Simulation summary

compound  system  method  remark  result
gaseous Y(NH2)(NEtMe)2  name: amidobis(ethylmethylamido)yttrium  ωB97M-V without VV10//ωB97X-D3(BJ)  -  dipole moment 0.34 D
gaseous AlCe(OtBu)7  from the crystal with space group R3, 1 formula unit per primitive cell  rev-vdW-DF2  -  dipole moment 0.17 D; lowest harmonic wavenumber 16 cm-1; mean Al-O bond length 1.763 Å; mean Ce-O bond length 2.335 Å; mean bridged Al-Ce distance 3.019 Å
gaseous CoCp(NMe3)  name: (cyclopentadienyl)(trimethylamine)cobalt  ωB97M-V without VV10//ωB97X-D3(BJ)  -  dipole moment 5.71 D
gaseous Sc(SiClF2)Cp2  -  ωB97X-D3(BJ)  -  dipole moment 4.08 D
gaseous Fe(CO)3(PF3)  name: tricarbonyl(trifluorophosphine)iron  ωB97M-V without VV10//ωB97X-D3(BJ)  a ground state's spin is unsure  dipole moment 1.55 D
gaseous Mn(C7H11)(PMe3)(CO)2 (C7H11 has SMILES C=C(C)[CH-]C(=C)C)  from the crystal with space group Pnma, 4 formula units per primitive cell  rev-vdW-DF2  -  dipole moment 3.87 D; mean Mn-C bond length 2.047 Å; mean Mn-P bond length 2.215 Å
gaseous PtMe3(NH2)  name: amidotrimethylplatinum  ωB97M-V without VV10//ωB97X-D3(BJ)  -  dipole moment 0.08 D
gaseous TaCl(CO)4  -  ωB97X-D3(BJ)  -  dipole moment 0.21 D
gaseous CoO(CH2CHCH2)(CO)2  -  ωB97X-D3(BJ)  a species has a lower, rearranged form  dipole moment 3.59 D
gaseous Rh(SiHCl2)(CO)4  -  ωB97X-D3(BJ)  -  dipole moment 3.04 D
gaseous Sc(vinyl)3  name: trivinylscandium  ωB97M-V without VV10//ωB97X-D3(BJ)  -  dipole moment 0.64 D
gaseous Ir(CH3N(CH3)NH)(CO)2  -  ωB97X-D3(BJ)  -  dipole moment 4.91 D
gaseous CrO(BCl2O)Cl3  -  ωB97X-D3(BJ)  -  dipole moment 0.69 D
gaseous C4H10BCl3O (SMILES CC[O+](CC)[B-](Cl)(Cl)Cl)  from the crystal with space group Pbcn, 8 formula units per primitive cell  rev-vdW-DF2  -  dipole moment 6.70 D; lowest harmonic wavenumber 59 cm-1; mean B-Cl bond length 1.832 Å; mean B-O bond length 1.601 Å
gaseous C24H43O5Sb (SMILES CC[O][Sb]12([O]C(C(C)(C)C)=CC(C(C)(C)C)=[O+]1)[O]C(C(C)(C)C)=C[C-](C(C)(C)C)[O]2)  from the crystal with space group C2/c, 4 formula units per primitive cell, an ordered model of a disordered crystal  rev-vdW-DF2  -  dipole moment 2.00 D; mean Sb-O bond length 2.194 Å
gaseous CH2CCHNH2  -  PBE0-D3(BJ)  -  dipole moment 1.33 D; HOMO energy -6.06 eV; calculated HOMO-LUMO gap 5.68 eV; zero-point energy 193.4 kJ/mol; standard entropy at 298 K 292 J/(mol K)